r²SCAN run on WMoO6 (space group Pmm2) (remark: doubtful) finished: mean electron effective mass = 0.24 electron masses
GGA-PBE run on Pb2ZrTiO6 (space group P4/mmm) finished: lowest optical phonon at the zone centre (negative if imaginary) = -231.9 cm⁻¹
MACE-MPA-0 (machine-learned potential) run on tetragonal KBiRu2O6 (space group P4/mmm, #123) finished: lowest optical phonon at the zone centre (negative if imaginary) = -113.5 cm⁻¹
GGA-PBEsol run on cubic PbCaZrTiO6 (space group F-43m, #216) finished: volume = 12.8 Å³ per atom
vdW-DF-cx run on tetragonal AuZn2 (space group I4/mmm, #139), +2.25% uniaxial deformation along [110] (remark: without LO-TO splitting) finished: highest zone-center phonon frequency = 227 cm⁻¹
HSE06@PBE run on tetragonal CsPbI2Br (space group P4/mmm, #123) finished: calculated band gap = 1.63 eV
GGA-PBEsol run on orthorhombic SnZn2O3 (space group Immm, #71) finished: volume = 11.9 Å³ per atom
GGA-PBE run on monoclinic MnNiO2 (space group P2/m, #10) finished: calculated band gap = 0.00 eV